First-principles data

formula, space group, theory, result
PdBr3F, C2/m, DFT (r2SCAN), unscreened plasma energy of free electrons 3.66 eV; least unscreened plasma energy over polarisations 1.42 eV; lowest plasmon 5.89 eV; sunlight absorbed by an opaque piece 59 %; daylight through a 10 nm film 62 %; width of hyperbolic range 0.91 eV
ZrTa3, Cmmm, DFT (r2SCAN), unscreened plasma energy of free electrons 6.47 eV; least unscreened plasma energy over polarisations 5.34 eV; lowest plasmon 9.19 eV; plasmonic quality −ε1/ε2 at 633 nm 1.1; sunlight absorbed by an opaque piece 31 %; daylight through a 10 nm film 45 %
PtCu7, Fm-3m, DFT (r2SCAN), unscreened plasma energy of free electrons 6.20 eV; plasmonic quality −ε1/ε2 at 633 nm 0.85; sunlight absorbed by an opaque piece 27 %; daylight through a 10 nm film 27 %; mean interband ε2 from 800 to 2500 nm 48
Pu3Sb, Pm-3m, r²SCAN+rVV10, unscreened plasma energy of free electrons 3.18 eV; lowest plasmon 12.37 eV; plasmonic quality −ε1/ε2 at 633 nm 0.09; sunlight absorbed by an opaque piece 45 %; daylight through a 10 nm film 24 %; mean interband ε2 from 800 to 2500 nm 32
Ca3HfPt4, P4/mmm, DFT (r2SCAN), unscreened plasma energy of free electrons 4.40 eV; least unscreened plasma energy over polarisations 3.31 eV; lowest plasmon 11.03 eV; plasmonic quality −ε1/ε2 at 633 nm 0.92; sunlight absorbed by an opaque piece 33 %; daylight through a 10 nm film 38 %
La2RuSe, P4mm, r²SCAN+rVV10, unscreened plasma energy of free electrons 2.11 eV; least unscreened plasma energy over polarisations 1.83 eV; lowest plasmon 10.65 eV; plasmonic quality −ε1/ε2 at 633 nm 0.07; sunlight absorbed by an opaque piece 54 %; daylight through a 10 nm film 45 %
Rh2NiSn, I4/mmm, DFT (r2SCAN), unscreened plasma energy of free electrons 5.09 eV; least unscreened plasma energy over polarisations 4.47 eV; lowest plasmon 16.50 eV; plasmonic quality −ε1/ε2 at 633 nm 0.07; sunlight absorbed by an opaque piece 39 %; daylight through a 10 nm film 20 %
AgSnGeS4, Imma, DFT (r2SCAN), unscreened plasma energy of free electrons 2.24 eV; least unscreened plasma energy over polarisations 2.07 eV; lowest plasmon 16.86 eV; sunlight absorbed by an opaque piece 74 %; daylight through a 10 nm film 61 %; width of hyperbolic range 0.00 eV
AuZn, P213, DFT (r2SCAN), unscreened plasma energy of free electrons 6.84 eV; plasmonic quality −ε1/ε2 at 633 nm 0.75; sunlight absorbed by an opaque piece 24 %; daylight through a 10 nm film 18 %; mean interband ε2 from 800 to 2500 nm 54
ZrRuAl5, P4/mmm, DFT (r2SCAN), unscreened plasma energy of free electrons 5.12 eV; least unscreened plasma energy over polarisations 4.81 eV; lowest plasmon 17.07 eV; sunlight absorbed by an opaque piece 46 %; daylight through a 10 nm film 29 %; width of hyperbolic range 0.00 eV
Ta2Nb2Mn, I4/mmm, DFT (r2SCAN), unscreened plasma energy of free electrons 6.26 eV; least unscreened plasma energy over polarisations 4.69 eV; lowest plasmon 21.04 eV; plasmonic quality −ε1/ε2 at 633 nm 0.11; sunlight absorbed by an opaque piece 35 %; daylight through a 10 nm film 16 %
MgPd9Te2, P4/mmm, DFT (r2SCAN), unscreened plasma energy of free electrons 2.88 eV; least unscreened plasma energy over polarisations 1.66 eV; plasmonic quality −ε1/ε2 at 633 nm 0.23; sunlight absorbed by an opaque piece 38 %; daylight through a 10 nm film 18 %; width of hyperbolic range 0.00 eV
V2MoRh9, R3m, DFT (r2SCAN), unscreened plasma energy of free electrons 4.49 eV; least unscreened plasma energy over polarisations 4.12 eV; lowest plasmon 10.05 eV; plasmonic quality −ε1/ε2 at 633 nm 0.09; sunlight absorbed by an opaque piece 29 %; daylight through a 10 nm film 5 %
Mo2Ni5Ir2, P-1, DFT (r2SCAN), unscreened plasma energy of free electrons 3.20 eV; least unscreened plasma energy over polarisations 2.95 eV; plasmonic quality −ε1/ε2 at 633 nm 0.03; sunlight absorbed by an opaque piece 32 %; daylight through a 10 nm film 10 %; width of hyperbolic range 0.00 eV
half-Heusler CoMnTe, -, DFT (r2SCAN), unscreened plasma energy of free electrons 3.87 eV; lowest plasmon 19.34 eV; sunlight absorbed by an opaque piece 56 %; daylight through a 10 nm film 27 %; mean interband ε2 from 800 to 2500 nm 5.6
LaAuCd2, Cmcm, DFT (r2SCAN), unscreened plasma energy of free electrons 3.54 eV; least unscreened plasma energy over polarisations 3.19 eV; lowest plasmon 8.81 eV; plasmonic quality −ε1/ε2 at 633 nm 0.16; sunlight absorbed by an opaque piece 40 %; daylight through a 10 nm film 21 %
Ca2NiGe2, C2/m, DFT (r2SCAN), unscreened plasma energy of free electrons 3.23 eV; least unscreened plasma energy over polarisations 2.27 eV; lowest plasmon 14.36 eV; sunlight absorbed by an opaque piece 52 %; daylight through a 10 nm film 28 %; width of hyperbolic range 0.00 eV
Rh9Ir2Cu, P4/mmm, DFT (r2SCAN), unscreened plasma energy of free electrons 5.78 eV; least unscreened plasma energy over polarisations 4.17 eV; lowest plasmon 8.97 eV; plasmonic quality −ε1/ε2 at 633 nm 1.0; sunlight absorbed by an opaque piece 18 %; daylight through a 10 nm film 10 %
MnPd2Ag, I4/mmm, DFT (r2SCAN), unscreened plasma energy of free electrons 5.23 eV; least unscreened plasma energy over polarisations 5.16 eV; lowest plasmon 7.81 eV; plasmonic quality −ε1/ε2 at 633 nm 0.05; sunlight absorbed by an opaque piece 39 %; daylight through a 10 nm film 17 %
YTh2B6C3, P6/mmm, DFT (r2SCAN), unscreened plasma energy of free electrons 4.50 eV; lowest plasmon 17.19 eV; sunlight absorbed by an opaque piece 50 %; daylight through a 10 nm film 36 %; width of hyperbolic range 0.00 eV; mean interband ε2 from 800 to 2500 nm 18
Nb2Ga3Ge, C2/m, DFT (r2SCAN), unscreened plasma energy of free electrons 3.12 eV; least unscreened plasma energy over polarisations 2.12 eV; lowest plasmon 17.71 eV; sunlight absorbed by an opaque piece 43 %; daylight through a 10 nm film 18 %; width of hyperbolic range 0.00 eV
Cu2AuZn2, P4/mbm, DFT (r2SCAN), unscreened plasma energy of free electrons 6.75 eV; least unscreened plasma energy over polarisations 6.54 eV; lowest plasmon 11.53 eV; plasmonic quality −ε1/ε2 at 633 nm 0.18; sunlight absorbed by an opaque piece 29 %; daylight through a 10 nm film 18 %
LaYIr4, F-43m, DFT (r2SCAN), unscreened plasma energy of free electrons 2.36 eV; lowest plasmon 12.74 eV; plasmonic quality −ε1/ε2 at 633 nm 0.42; sunlight absorbed by an opaque piece 34 %; daylight through a 10 nm film 16 %; mean interband ε2 from 800 to 2500 nm 64
La2Pd4Sn3, Cmce, DFT (r2SCAN), unscreened plasma energy of free electrons 2.86 eV; least unscreened plasma energy over polarisations 2.31 eV; lowest plasmon 12.20 eV; plasmonic quality −ε1/ε2 at 633 nm 0.17; sunlight absorbed by an opaque piece 43 %; daylight through a 10 nm film 31 %
Na3CmF8, I4/mmm, DFT (r2SCAN), unscreened plasma energy of free electrons 1.06 eV; least unscreened plasma energy over polarisations 0.16 eV; lowest plasmon 0.67 eV; width of clear window above plasmon 0.05 eV; sunlight absorbed by an opaque piece 90 %; daylight through a 10 nm film 88 %
Hf2Ni9Sn, P4/mmm, DFT (r2SCAN), unscreened plasma energy of free electrons 2.00 eV; least unscreened plasma energy over polarisations 1.21 eV; lowest plasmon 15.75 eV; plasmonic quality −ε1/ε2 at 633 nm 0.21; sunlight absorbed by an opaque piece 39 %; daylight through a 10 nm film 17 %
La2Cu4InSn3, P-4m2, DFT (r2SCAN), unscreened plasma energy of free electrons 4.62 eV; least unscreened plasma energy over polarisations 3.70 eV; lowest plasmon 12.90 eV; sunlight absorbed by an opaque piece 44 %; daylight through a 10 nm film 26 %; width of hyperbolic range 0.00 eV
Ti6VRh5, Immm, DFT (r2SCAN), unscreened plasma energy of free electrons 3.63 eV; least unscreened plasma energy over polarisations 2.75 eV; lowest plasmon 10.58 eV; plasmonic quality −ε1/ε2 at 633 nm 0.34; sunlight absorbed by an opaque piece 38 %; daylight through a 10 nm film 23 %
Ba2AgAu2, Immm, DFT (r2SCAN), unscreened plasma energy of free electrons 3.68 eV; least unscreened plasma energy over polarisations 3.32 eV; lowest plasmon 7.42 eV; plasmonic quality −ε1/ε2 at 633 nm 0.41; sunlight absorbed by an opaque piece 46 %; daylight through a 10 nm film 40 %
Pt2InS3, P-3m1, DFT (r2SCAN), unscreened plasma energy of free electrons 2.52 eV; least unscreened plasma energy over polarisations 2.35 eV; lowest plasmon 20.26 eV; sunlight absorbed by an opaque piece 53 %; daylight through a 10 nm film 40 %; width of hyperbolic range 0.00 eV
La2FePtN, P4/mmm, DFT (r2SCAN), unscreened plasma energy of free electrons 3.32 eV; least unscreened plasma energy over polarisations 3.07 eV; lowest plasmon 11.80 eV; sunlight absorbed by an opaque piece 50 %; daylight through a 10 nm film 33 %; width of hyperbolic range 0.00 eV
ordered Ba0.25Ca0.75Al2, R3m, DFT (r2SCAN), unscreened plasma energy of free electrons 4.85 eV; least unscreened plasma energy over polarisations 4.57 eV; lowest plasmon 12.40 eV; plasmonic quality −ε1/ε2 at 633 nm 0.42; sunlight absorbed by an opaque piece 34 %; daylight through a 10 nm film 25 %